DFT results

Calculations on the (010) surface of InPt5 in Cmmm, orthorhombic (11.9 Å thick film) with DFT-PBEsol yield a surface energy of 2.17 J/m².
Calculations on the (001) surface of Ru2GdB2 in Fddd, orthorhombic (4.9 Å thick film) with PBEsol+U+SOC (remark: doubtful: it includes the strain energy of another functional's geometry) yield a surface energy of 2.35 J/m².